Calculated properties

With DFT (LDA), we obtain for HfO$_2$ in the polar orthorhombic (Pca2₁) phase with anion-site N (3.12%) and compensating vacancies on 1.56% of the O sites ((111) orientation, -2% equibiaxial strain, Hf$_{32}$O$_{61}$N$_2$ simulation cell, homogeneous switching through the tetragonal (T) phase) (remark: the same calculation in r2SCAN+rVV10 missed its lab check; the tetragonal structure is distorted; real films switch at far lower fields) an intrinsic coercive field from the maximum slope of the switching path, forward of 13.8 MV/cm and an intrinsic E$_c$ from the steepest slope of the path (backward) of 9.2 MV/cm.

With RPBE on rescaled r2SCAN geometries, we obtain for a free-standing 3.02 nm thick (0001) film of MoP (P-6m2) (19 atomic layers, both faces Mo-terminated, with 5.5 H atoms/nm² adsorbed in an ordered layer on the top face) (remark: this method missed its lab check on elements' work functions) a mean work function φ (upper and lower surfaces) of 3.98 eV.